DFT results

Formula, Symmetry, Case, Theory, Average outward displacement of the defect's nearest neighbors [Å], Maximum change in position of a host atom [Å]
cotunnite-type europium(II) chloride, -, "V_Eu[0], supercell of 24 atoms", DFT-PBEsol, 0.137, 0.316
Mg4Cu5Zn, P4/mmm, "neutral Mg vacancy (8-fold site), 40-atom cell", DFT-r2SCAN, -0.388, 0.392
Sr3Ir4Sn4, I-42m, "neutral Sn-on-Ir antisite, 33-atom cell", DFT-r2SCAN, 0.133, 0.303
BaPdSn₃, I4mm, "Pd_Sn[0] (8-fold site), supercell of 25 atoms", DFT-r2SCAN, 0.050, 0.195
Sr₂Pd₄GeAs₃, P4̄m2, "V_Sr[0], supercell of 30 atoms", DFT-r2SCAN, -0.022, 0.081
PtPd₂Ni₅, Pmm2, "Pd_Ni[0] (site 5 of 5), supercell of 32 atoms", DFT-r2SCAN, 0.047, 0.081
K₂TiWN₄, I4̄, "Ti_W[0], supercell of 40 atoms", DFT-r2SCAN, 0.032, 0.145
Ba₂Zr₆O₁₃, C2/m, "Ba_Zr[0] (site 2 of 3), supercell of 42 atoms", DFT-r2SCAN, 0.335, 0.755